First-principles data

Calculations on AcNaTe₂ (R-3m) with hybrid DFT (HSE06) yield a calculated least direct gap of 2.92 eV and a calculated band gap with spin-orbit coupling of 2.00 eV.